compound; symmetry; theory; formation enthalpy [eV per atom]
KNaAl₂Te₂Se₂; C2/c; r2SCAN+rVV10; -1.1